Calculated properties

Compound, Symmetry, Theory, V/N [Å3/atom]
KCdBiCl6, P312, PET-OMAD-S (machine-learned potential), 31.0